Simulation summary

| Compound | Symmetry | System | observed | Method | Result |
|---|---|---|---|---|---|
| Ba3SiS5 | I4/mcm | - | Ba3SiS5 (Pnma): density = 4.04 g/cm³ (X-ray diffraction) | GGA-PBE | ρ 4.05 g/cm³; decomposition energy (negative if stable) 23 meV atom⁻¹; cohesive energy (E_coh) 4.57 eV per atom |
| Cs2HgMnCl6 | Fm-3m, no. 225 | - | - | r²SCAN | ρ 4.31 g/cm³; decomposition energy (negative if stable) 12 meV atom⁻¹; cohesive energy (E_coh) 2.97 eV per atom |
| HgSb2O6 | P-31m, no. 162 | - | - | r²SCAN | ρ 7.50 g/cm³; decomposition energy (negative if stable) -11 meV atom⁻¹; cohesive energy (E_coh) 3.79 eV per atom |
| KSb | P21/c, no. 14 | - | density = 3.52 g/cm³ (X-ray) | r2SCAN+rVV10 | ρ 3.56 g/cm³; decomposition energy (negative if stable) -42 meV atom⁻¹; cohesive energy (E_coh) 2.43 eV per atom |
| PbBiO2I | Cmcm | - | - | GGA-PBE | ρ 8.10 g/cm³; decomposition energy (negative if stable) -50 meV atom⁻¹; cohesive energy (E_coh) 3.70 eV per atom |
| RbI2Br | Pnma, no. 62 | - | - | r2SCAN+rVV10 | ρ 4.45 g/cm³; decomposition energy (negative if stable) -9 meV atom⁻¹; cohesive energy (E_coh) 2.31 eV per atom |
| CsNaAuP | Cmcm, no. 63 | - | - | GGA-PBE | ρ 4.61 g/cm³; decomposition energy (negative if stable) -23 meV atom⁻¹; cohesive energy (E_coh) 2.58 eV per atom |
| Na4SrAs2 | R-3m, no. 166 | - | - | r2SCAN+rVV10 | ρ 3.12 g/cm³; decomposition energy (negative if stable) 38 meV atom⁻¹; cohesive energy (E_coh) 2.53 eV per atom |
| CoNiSb2 | P-3m1, no. 164 | - | - | r2SCAN+rVV10 | ρ 9.03 g/cm³; decomposition energy (negative if stable) 27 meV atom⁻¹; cohesive energy (E_coh) 4.03 eV per atom; electronic DOS g(EF) 0.52 per eV per atom |
| tetragonal double perovskite Sr2ZnWO6 | - | - | - | r²SCAN | ρ 6.93 g/cm³; decomposition energy (negative if stable) -11 meV atom⁻¹; cohesive energy (E_coh) 5.72 eV per atom |
| NdOs2Si2 | I4/mmm, no. 139 | - | - | GGA-PBE | ρ 11.00 g/cm³; decomposition energy (negative if stable) -77 meV atom⁻¹; electronic DOS g(EF) 0.54 per eV per atom |
| Be2MnO3 | Cc, no. 9 | - | - | r²SCAN | ρ 3.94 g/cm³; decomposition energy (negative if stable) 100 meV atom⁻¹ |
| Be2CrF7 | R-3, no. 148 | - | - | r2SCAN+U | ρ 2.59 g/cm³; decomposition energy (negative if stable) 13 meV atom⁻¹ |
| Li6Ca3Mg2O8 | R-3m, no. 166 | - | - | r²SCAN | ρ 2.94 g/cm³; decomposition energy (negative if stable) 51 meV atom⁻¹; cohesive energy (E_coh) 4.73 eV per atom |
| RbMnF4 | R-3, no. 148 | - | - | r2SCAN+U | ρ 3.69 g/cm³ |
| La2Rh2Cl | P-6m2 | - | - | r2SCAN+rVV10 | ρ 6.76 g/cm³; decomposition energy (negative if stable) 104 meV atom⁻¹; cohesive energy (E_coh) 5.50 eV per atom; electronic DOS g(EF) 0.55 per eV per atom |
| Mn3CrO6 | P1, no. 1 | - | - | r2SCAN+U | ρ 5.07 g/cm³; decomposition energy (negative if stable) 72 meV atom⁻¹; electronic DOS g(EF) 0.09 per eV per atom |
| WO2I2 | Imm2, no. 44 | - | WO2I2 (phase not stated): density = 6.39 g/cm³ | r2SCAN+rVV10 | ρ 6.36 g/cm³; decomposition energy (negative if stable) -27 meV atom⁻¹; cohesive energy (E_coh) 4.75 eV per atom |
| CuS2 | P-421m, no. 113 | - | CuS2 (pyrite type, Pa-3): density = 4.24 g/cm³ | r2SCAN+rVV10 | ρ 3.91 g/cm³; decomposition energy (negative if stable) 59 meV atom⁻¹; cohesive energy (E_coh) 3.58 eV per atom; electronic DOS g(EF) 0.62 per eV per atom |
| VCl3 | Fddd, no. 70 | - | VCl3 (R-3): density = 2.82 g/cm³ (293 K, pyknometry) | r2SCAN+U | ρ 2.70 g/cm³ |
| Pt2Te3 | R-3m, no. 166 | - | - | GGA-PBE | ρ 10.28 g/cm³; decomposition energy (negative if stable) -3 meV atom⁻¹; cohesive energy (E_coh) 4.04 eV per atom; electronic DOS g(EF) 0.30 per eV per atom |
| Gd2S3-type Y2O3 | Pnma | - | Y2O3 (Ia-3): cohesive energy = 7.257 eV per atom (heats of formation); Y2O3 (bcc, Ia-3): density = 5.03 g/cm³ | r²SCAN | ρ 5.86 g/cm³; decomposition energy (negative if stable) 101 meV atom⁻¹; cohesive energy (E_coh) 7.12 eV per atom |
| RbVF3 | Pm-3m | - | - | r2SCAN+U | ρ 4.37 g/cm³; decomposition energy (negative if stable) -25 meV atom⁻¹ |
| Ag2TiO3 | Fddd | - | - | r²SCAN | ρ 6.91 g/cm³; decomposition energy (negative if stable) 97 meV atom⁻¹; cohesive energy (E_coh) 4.80 eV per atom |
| AgF4 | Cmce, no. 64 | - | - | GGA-PBE | ρ 3.67 g/cm³; cohesive energy (E_coh) 2.22 eV per atom; electronic DOS g(EF) 0.69 per eV per atom |
| K2YGaTe4 | P-1 | - | - | r²SCAN | ρ 4.27 g/cm³; decomposition energy (negative if stable) 71 meV atom⁻¹; cohesive energy (E_coh) 3.41 eV per atom |
| double perovskite Ba2NiWO6 | - | - | - | r2SCAN+U | ρ 7.70 g/cm³; decomposition energy (negative if stable) -30 meV atom⁻¹ |
| YSb(BO3)2 | P-1, no. 2 | spin-unpolarized | - | GGA-PBE | ρ 4.36 g/cm³; cohesive energy (E_coh) 6.25 eV per atom |
| NaFe3H6 | C2/m, no. 12 | - | - | r²SCAN | ρ 3.46 g/cm³; decomposition energy (negative if stable) 77 meV atom⁻¹; cohesive energy (E_coh) 2.91 eV per atom; electronic DOS g(EF) 0.21 per eV per atom |
| La2MnH6 | Fm-3m, no. 225 | - | - | r²SCAN | ρ 5.65 g/cm³; decomposition energy (negative if stable) 76 meV atom⁻¹; cohesive energy (E_coh) 3.32 eV per atom; electronic DOS g(EF) 0.29 per eV per atom |
| LaNiBi2 | P21/m, no. 11 | - | - | r²SCAN | ρ 9.68 g/cm³; decomposition energy (negative if stable) 24 meV atom⁻¹; cohesive energy (E_coh) 3.92 eV per atom; electronic DOS g(EF) 0.65 per eV per atom |
| K2OsO4 | I4/mmm, no. 139 | - | - | GGA-PBE | ρ 5.33 g/cm³; decomposition energy (negative if stable) 45 meV atom⁻¹; cohesive energy (E_coh) 4.59 eV per atom; electronic DOS g(EF) 0.34 per eV per atom |